Calculated properties

formula, space group, case, functional, remark, result
CaV(CO3)2, "R-3, No. 148", -, HSE06, -, clamped-ion dielectric permittivity ε(∞) 2.89; index of refraction 1.70; birefringence δ 0.206; reflectance in the transparent region below the gap 0.067; electronic polarizability 10.1 Å³ per formula unit
Tl2CaO2, "R-3m, No. 166", T = 300 K, r2SCAN+rVV10, -, median mean free path Λ of thermal energy carriers 9.5 nm; median group velocity vg of the heat carriers 1.8 km/s; median lifetime of heat-carrying phonons 7.8 ps
Ni5SnO4(BO3)2, "Pnma, No. 62", -, r2SCAN+U, -, 1D u_rms(Ni) at 298 K 0.065 Å; 1D u_rms(Sn) at 298 K 0.055 Å; 1D u_rms(B) at 298 K 0.065 Å; 1D u_rms(O) at 298 K 0.071 Å
Ca2SiB2O7, P-421m, holes, HSE06 + SOC, "The holes are so heavy that they may hop rather than move in bands, which the calculation assumes", Seebeck coefficient at 600 K and a carrier concentration of 1e+18 cm⁻³ 859 uV/K; Seebeck coefficient at 600 K and a carrier concentration of 1e+19 cm⁻³ 661 uV/K; Seebeck coefficient at 600 K and a carrier concentration of 1e+20 cm⁻³ 462 uV/K; Seebeck coefficient at 600 K and a carrier concentration of 1e+21 cm⁻³ 264 uV/K